First-principles data

Within r2SCAN+rVV10, triclinic C$_{12}$H$_{24}$MnN$_{10}$O$_{8}$ [P$\bar{1}$, triclinic] is found to have a depth of the other spin channel's band edge below the valence band maximum of 1.54 eV and an absolute difference between majority- and minority-spin CBM energies of 0.05 eV.

Within r2SCAN, orthorhombic FrK$_{2}$O$_{2}$Pt [Pnnm, orthorhombic] is found to have a depth of the other spin channel's band edge below the valence band maximum of 0.26 eV and an absolute difference between majority- and minority-spin CBM energies of 1.18 eV.

monoclinic EuF$_{7}$Sn [P2$_{1}$, monoclinic] was studied in r2SCAN, where its depth of the other spin channel's band edge below the valence band maximum equals 1.10 eV and its absolute difference between majority- and minority-spin CBM energies equals 3.74 eV.

Within r2SCAN+U, monoclinic Br$_{6}$K$_{3}$U [P2$_{1}$/c, monoclinic] is found to have a depth of the other spin channel's band edge below the valence band maximum of 2.55 eV and an absolute difference between majority- and minority-spin CBM energies of 0.11 eV.